DFT results

(10-10) GaCo3Fe2 surface (space group P-3m1, trigonal), 10.3 Å film / DFT (LDA) / total magnetic moment per atom 1.58 μ_B/atom
(11-20) AlPdMgBa surface (space group R3m, rhombohedral), 4.5 Å film / HSE12s (remark: doubtful: it includes the strain energy of another functional's geometry) / surface energy σ 0.72 J/m²
Ca3NSb (space group P63/mmc), Te substituting for Sb, 1 in 6 / MACE-MPA-0 (machine-learned potential) / substitutional energy -0.67 eV
Cs2UO4 (space group I4/mmm), (100) surface, 4.4 Å film / PBEsol+U / surface energy σ 0.46 J/m²
Pt3PdLu4Si4 (space group C2, monoclinic) / DFT-PBEsol (remark: doubtful: it relaxed to a cell whose proportions differ from the given one's by over 8%) / volume 18.9 Å³/atom
Hf3Te2 (space group I4/mmm, tetragonal), Re_Hf center (10-fold site), 1 in 15 / MS0 / D(E) averaged from about 0.4 eV below to about 0.4 eV above E_F 0.438 states/eV per atom
ZnSc3O (space group P63/m, hexagonal) / HSEsol (remark: doubtful) / D(E) averaged from about 0.4 eV below to about 0.4 eV above E_F 0.636 states/eV per atom
Mg2Pt2ZnIn (space group P-4m2) / WC (remark: doubtful: it includes the strain energy of another functional's geometry) / alloy formation enthalpy from the F-43m parent compounds MgPtIn and MgPtZn 22.95 meV per atom